* clean (2×1)-reconstructed Si₀.₇₅Ge₀.₂₅(001), reaction BH3(g) → BH2* + H* (dissociative adsorption) at the two atoms of one dimer (bare Si and bare Si), 2.41 nm² simulation cell: r2SCAN+rVV10 (remark: one random arrangement of the alloy) interatomic distance of the newly created B-Si bond in the reaction product 1.94 angstrom, interatomic distance of the newly created H-Si bond in the reaction product 1.50 angstrom
* 2×1-reconstructed Si(001), otherwise H-terminated, reaction B2H6(g) → BH3* + BH3(g) (dissociative adsorption; one BH3 stays on the Si atom) at the two atoms of one dimer (bare Si and bare P), 2.36 nm² simulation cell: r2SCAN+rVV10 interatomic distance of the newly created B-Si bond in the reaction product 2.09 angstrom
* clean Si0.5Ge0.5(001)-2×1, strained to the lattice of Si (−2.0%), reaction BH3(g) → BH2* + H* (dissociative adsorption) at the two atoms of one dimer (bare Si and bare Si), 2.36 nm² cell: r2SCAN+rVV10 (remark: one random arrangement of the alloy) interatomic distance of the newly created B-Si bond in the reaction product 1.94 angstrom, interatomic distance of the newly created H-Si bond in the reaction product 1.50 angstrom